Calculated properties

1. rhombohedral RbLaS2 (space group R-3m): DFT-r2SCAN mass per unit volume 3.88 g/cm^3, decomposition energy (negative if stable) -156 meV atom⁻¹, energy of cohesion 4.83 eV/atom
2. tetragonal K2HgSnTe4 (space group I-42m), gap: HSE06, wavelength: 589, thickness: 500: r2SCAN with independent particles and HSE06's gap, at long wavelengths long-wavelength refractive index (IPA) 2.808, independent-particle birefringence Δn in the long-wavelength limit 0.392
3. orthorhombic SrS3 (strontium trisulfide) (space group Aea2): rev-vdW-DF2 heat of formation -1.1 eV/atom
4. tetragonal BaCdSbP (space group I4/mmm): r2SCAN+rVV10 heat of formation -0.8 eV/atom
5. monoclinic AuAsO4 (space group C2/c): DFT-r2SCAN r2SCAN Boltzmann-transport lattice thermal conductivity κ_l along the best-conducting direction at 300 K 12.06 W m-1 K-1
6. Ba3Al2P4 (space group Pnma): DFT-r2SCAN bulk modulus 45 GPa
7. tetragonal B2AsP (space group I-42d): HSE06+D3 heat of formation -0.3 eV/atom
8. monoclinic Fe2Co2Al7 (space group C2/m): DFT-r2SCAN bulk modulus 137 GPa